DFT results

Compound & Functional & Remark & Result \\
\hline
largely disordered NiTi on amorphous ZrO2 with 2 O/nm² between them & r2SCAN with HSE06 band edges & a learned potential made the glass; doubtful & barrier height ΦBp 4.088 eV \\
4H-SiC–amorphous Zr0.8Ca0.2O1.8 interface & r2SCAN with hybrid band edges & a learned potential made the glass & valence band offset (barrier for holes) 2.155 eV \\
Ga3Si/amorphous HfSiO4 stack & r2SCAN with HSE06 band edges & a learned potential made the glass; doubtful & barrier height ΦBp 4.586 eV \\
GaN–amorphous Lu0.7Al0.3O1.5 interface & r2SCAN with hybrid band edges & a learned potential made the glass & valence band offset (barrier for holes) 1.20 eV \\
largely disordered Ti3Ni on amorphous Al2O3 & r2SCAN with HSE06 band edges & a learned potential made the glass; doubtful & barrier height ΦBp 4.641 eV \\
4H-SiC–amorphous Ti0.7Hf0.3O1.71N0.19 interface & r2SCAN with hybrid band edges & a learned potential made the glass & valence band offset (barrier for holes) 1.55 eV \\
crystalline W3Mg/amorphous ZrO2 stack & r2SCAN with HSE06 band edges & a learned potential made the glass; doubtful & barrier height ΦBp 4.051 eV \\
Sb3Ta on amorphous Al2O3 & r2SCAN with HSE06 band edges & a learned potential made the glass; doubtful & barrier height ΦBp 3.653 eV \\
W3Ba on amorphous HfO2 & r2SCAN with HSE06 band edges & a learned potential made the glass; doubtful & barrier height ΦBp 4.654 eV \\
BeSr/amorphous Al2O3 stack & r2SCAN with HSE06 band edges & a learned potential made the glass; doubtful & barrier height ΦBp 5.151 eV \\
Mo3Nb/amorphous SiO2 stack & r2SCAN with HSE06 band edges & a learned potential made the glass; doubtful & barrier height ΦBp 5.156 eV \\
Pb/amorphous HfSiO4 stack & r2SCAN with HSE06 band edges & a learned potential made the glass; doubtful & barrier height ΦBp 4.565 eV \\
largely disordered TlW/amorphous HfSiO4 stack & r2SCAN with HSE06 band edges & a learned potential made the glass; doubtful & barrier height ΦBp 4.505 eV \\
GaN–amorphous Ti0.6Y0.4O1.8 interface & r2SCAN with hybrid band edges & a learned potential made the glass & valence band offset (barrier for holes) 0.899 eV \\
crystalline Ni/amorphous HfO2 stack, with 2 O/nm² at the interface & r2SCAN with HSE06 band edges & a learned potential made the glass; doubtful & barrier height ΦBp 3.027 eV \\
crystalline NbTc/amorphous HfO2 stack & r2SCAN with HSE06 band edges & a learned potential made the glass; doubtful & barrier height ΦBp 3.973 eV \\